Simulation summary

formula & space group & method & remark & m_h* (harmonic average over directions) [m0] \\
\hline
F3 In1 & No. 167 & revTPSS & doubtful & 3.050 \\
2H-MoTe2 & - & rev-vdW-DF2 & - & 1.499 \\